Calculated properties

1. Ca<sub>2</sub>Au<sub>4</sub>Ga<sub>3</sub>Bi intermetallic [#115]: r2SCAN calculated density 9.69 g/cm³